Computed values

Task: estimate the DFT (r2SCAN) result for Ga on Si's site next to S on C's site in 4H-SiC [P63mc] (4H polytype, charge +1, on the Si site with 4 C at 1.89 to 1.90 Å and the C site with 4 Si at 1.89 Å) (remark: such values missed their lab check).
Answer: initial-state C 1s binding-energy shift from the perfect crystal (mean over 3 atoms 4.1 Å from the defect's centre) 0.58 eV